Computed values

Calculations on an In atom (neighbours O at 2.08, 2.12, 2.15 and 2.16 Å; nearest metal Zn at 3.12 Å; 2.91 Å from the defect) with the most spin in its sphere at an O vacancy holding one H (charge 0; as H on metal; the missing O was bonded to 3 In; nearest metals In at 2.0 Å, In at 2.2 Å, In at 2.3 Å, Zn at 3.1 Å and In at 3.1 Å) in amorphous-phase InGaZnO<sub>4</sub> with DFT (r2SCAN) (remark: not checked against measurements; a learned potential made the glass; the structure isn't a minimum in HSE06; it may ionize in a larger cell; this method's Ga and In couplings were 30 to 70% too small in two measured radicals; the isotropic part lacks core polarization; this form is never the stable one in HSE06) yield an a<sub>iso</sub>(¹¹⁵In) of 2443 MHz, a principal ¹¹⁵In hyperfine coupling constant of least magnitude of 2376 MHz, an intermediate-magnitude principal value of the ¹¹⁵In hyperfine tensor of 2379 MHz and a largest-magnitude principal value of the ¹¹⁵In hyperfine tensor of 2576 MHz.